Simulation summary

| compound | space group | system | method | remark | result |
|---|---|---|---|---|---|
| Ga2O3 with an amorphous structure | - | Ga atom (with a share of the trapped electrons; neighbours O at 1.96, 1.97, 1.98 and 2.17 Å; nearest metal Ga at 2.52 Å; 1.72 Å from the defect) at an O vacancy (charge 0; the missing O was bonded to 3 Ga; nearest metals Ga at 1.3 Å, Ga at 1.7 Å, Ga at 2.4 Å, Ga at 3.3 Å and Ga at 3.7 Å) | HSE06 ΔSCF on r2SCAN geometries | not checked against measurements; a learned potential made the glass | Ga 2p core-level binding energy shift relative to the Ga average in the defect-free film -0.39 eV |
| isolated neutral Se–Os atom pair | - | interaction energy as a fraction of the bare internuclear repulsion, lowest state identified | scalar-relativistic r2SCAN | not checked against measurements; lacks spin-orbit coupling, which matters here | screening function at r = 1.1 Å 0.00373; screening function at r = 1.2 Å 0.00251; screening function at r = 1.3 Å 0.00165; screening function at r = 1.4 Å 0.00105; screening function at r = 1.5 Å 0.000622; screening function at r = 1.6 Å 0.000327 |
| NbSi2 | P6222 | interstitial Nb | PBEsol + defect scattering theory | not checked against measurements; less reliable, as a host atom has left its site | Δρ_0,avg/c in the dilute limit 76.9 μΩ cm per at.% |
| Cu_Ga + H near the interface of amorphous Al2O3 on amorphous InGaZnO4 | - | d_int = 1.9 Å (in a-InGaZnO4, from interface #1) | DFT-HSE06 | one site in one model; its depth differs with its charge | net spin magnetic moment in charge state +2 1 Bohr magnetons; Hirshfeld spin on the main spin-bearing atom, Cu, q = +2 0.73 Bohr magnetons |